{"formula": "Ta2MoCN2", "sg": "Amm2", "xc": "r2SCAN+rVV10", "remark": "doubtful: it includes the strain energy of another functional's geometry", "energy of formation [eV/atom]": -0.93}
{"formula": "ZrPtGe2Si2", "sg": "C2", "xc": "MACE-MPA-0 (machine-learned potential)", "energy of formation [eV/atom]": -0.24}
{"formula": "Na-Pb compound NaPb", "sg": "Pm-3m", "xc": "DFT (PBEsol)", "energy of formation [eV/atom]": -0.12, "experiment": "NaPb (I41/acd): formation enthalpy = -45.9 kJ/mol, or -0.238 eV/atom (298 K)"}
{"formula": "CdZnSeO", "sg": "I212121", "xc": "DFT (PBE)", "energy of formation [eV/atom]": -0.86}
{"formula": "In3AsSb2", "sg": "I-4m2", "xc": "DFT (PBEsol)", "energy of formation [eV/atom]": -0.11}
{"formula": "ordered Mo0.5W0.5TiO4", "sg": "Cm", "xc": "DFT (r2SCAN)", "energy of formation [eV/atom]": -2.67}
{"formula": "GeSi5", "sg": "P3m1", "xc": "DFT (r2SCAN)", "energy of formation [eV/atom]": 0.01}
{"formula": "SrRu2SnO6", "sg": "Fm-3m", "xc": "DFT (PBEsol)", "energy of formation [eV/atom]": -1.41}
{"formula": "ZrHfSiN", "sg": "R3m", "xc": "optB88-vdW", "remark": "doubtful: it includes the strain energy of another functional's geometry", "energy of formation [eV/atom]": -1.14}
{"formula": "Co3O2F4", "sg": "Pmn21", "xc": "DFT (PBE)", "remark": "not the ground state", "energy of formation [eV/atom]": -1.45}
{"formula": "IrPS", "sg": "Pmn21", "xc": "DFT (LDA)", "energy of formation [eV/atom]": -0.86}
{"formula": "SnPbSSe", "sg": "R3m", "xc": "DFT (r2SCAN)", "energy of formation [eV/atom]": -0.53}
{"formula": "TaMoN2 (tantalum molybdenum nitride)", "sg": "R-3m", "xc": "DFT (PBE)", "energy of formation [eV/atom]": -0.43}
{"formula": "Sr2TiSnO6 (strontium titanium tin oxide)", "sg": "P4/mmm", "xc": "DFT (PBEsol)", "energy of formation [eV/atom]": -2.76}
{"formula": "SrZnF4 (strontium zinc fluoride)", "sg": "P4/mmm", "xc": "PET-MAD-S 1.6 (machine-learned potential)", "energy of formation [eV/atom]": -3.28}
{"formula": "monoclinic potassium hexachlorotellurate", "xc": "MACE-MPA-0 (machine-learned potential)", "energy of formation [eV/atom]": -1.41}
{"formula": "Fe5B2Si", "sg": "I4/mcm", "xc": "PET-OMat-S (machine-learned potential)", "energy of formation [eV/atom]": -0.36}
{"formula": "Na-La-Pd compound NaLaPd10", "sg": "P6/mmm", "xc": "SevenNet-l3i5 (machine-learned potential)", "energy of formation [eV/atom]": -0.29}
{"formula": "SnC6 (tin carbide)", "sg": "P6/mmm", "xc": "DFT (LDA)", "remark": "doubtful: it includes the strain energy of another functional's geometry", "energy of formation [eV/atom]": 0.45}
{"formula": "ordered In0.5Ga0.5AlO3", "sg": "Cm", "xc": "DFT (LDA)", "energy of formation [eV/atom]": -2.69}
{"formula": "K2LaLuTe4 (potassium lanthanum lutetium telluride)", "sg": "C2/m", "xc": "DFT (PBE)", "energy of formation [eV/atom]": -1.43}
{"formula": "Al2GaP2As", "sg": "P3m1", "xc": "DFT (PBEsol)", "energy of formation [eV/atom]": -0.48}
{"formula": "ordered Ta0.5Nb0.5P", "sg": "Pmm2", "xc": "PET-OMAD-S (machine-learned potential)", "energy of formation [eV/atom]": -1.06}
{"formula": "Mg6S2Se3Te", "sg": "P3m1", "xc": "MACE-MPA-0 (machine-learned potential)", "energy of formation [eV/atom]": -1.23}